Computed values

1. ZnO, defect pair of gallium incorporated on the zinc sublattice and a vacant zinc site, charge +1, spin 1, about Cs symmetry, nucleus: Zn with 4 O at 1.93 to 2.01 Å, 2.01 Å from the atom with the most spin, mean of 2 alike: HSE06 (remark: the isotropic part lacks core polarization) ⁶⁷Zn principal hyperfine coupling constant (smallest in magnitude) -6.75 MHz, intermediate-magnitude principal value of the ⁶⁷Zn hyperfine tensor -9.75 MHz, zinc-67 hyperfine interaction along the principal axis of strongest coupling -10.2 MHz
2. InGaZnO4 (P2/m), F on O's site next to N on O's site, Ga and Zn ordered in rows, charge +1, spin 1/2, on the O site with 2 Ga and 2 Zn at a mean 2.03 Å and the O site with 3 In and 1 Zn at a mean 2.12 Å, about Cs symmetry, nucleus: Zn with 4 O at 1.94 to 2.02 Å, 2.57 Å from the atom with the most spin: HSE06 (remark: the isotropic part lacks core polarization) ⁶⁷Zn principal hyperfine coupling constant (smallest in magnitude) -10.7 MHz, intermediate-magnitude principal value of the ⁶⁷Zn hyperfine tensor -16.4 MHz, zinc-67 hyperfine interaction along the principal axis of strongest coupling -16.5 MHz